Simulation summary

CdZn3Se3Te (Pmm2), +2.4% uniaxial strain along [010] by r2SCAN-L -> average volume per atom 26 Å³ per atom
Cd2AuAg6Zn3 (C2/m) by DFT-HSE06 -> average volume per atom 17 Å³ per atom
CdHg3Se3Te (R3m) by DFT-r2SCAN -> average volume per atom 31 Å³ per atom
Li3MoO3F3 (R3), -2% biaxial strain in the (0001) plane by DFT-PBEsol -> average volume per atom 10 Å³ per atom
Ba2P (I4/mmm) by PET-MAD-S 1.6 (machine-learned potential) -> average volume per atom 35 Å³ per atom
MgIn2Se2Te2 (C2) by DFT-r2SCAN -> average volume per atom 33 Å³ per atom
β-aluminium titanate, -1.2% uniaxial strain along [010] by DFT-PBEsol -> average volume per atom 10 Å³ per atom
Na3Li3TePo2 (Imm2), +0.75% uniaxial strain along [001] by SCAN -> average volume per atom 29 Å³ per atom
HgTl2PbBr4 (C2/m) by DFT-r2SCAN -> average volume per atom 35 Å³ per atom
Sc2Zr3Zn2 (R3m) by DFT-PBEsol -> average volume per atom 20 Å³ per atom
LuSc3N4 (P-43m) by PET-MAD-S 1.6+D3(BJ) (machine-learned potential) -> average volume per atom 15 Å³ per atom
In2Ga2PSb3 (P3m1), -0.8% uniaxial strain along [0001] by PET-OMAD-S (machine-learned potential) -> average volume per atom 29 Å³ per atom
SbAsN6 (R3) by DFT-r2SCAN -> average volume per atom 12 Å³ per atom
NaScCdCl6 (P3) by DFT (LDA) -> average volume per atom 20 Å³ per atom
Ca3In2O6 (I4/mmm), at 6 GPa by PET-OMAD-S (machine-learned potential) -> average volume per atom 14 Å³ per atom
ScAgCr2O8 (I-4m2), at 2.5 GPa by DFT-r2SCAN -> average volume per atom 12 Å³ per atom